Crystal & Symmetry & Case & Method & V/N [Å³ per atom] \\
\hline
TaWNi6 & P-6m2 & -2.4% biaxial strain in the (0001) plane & EAM (force field) & 11.4 \\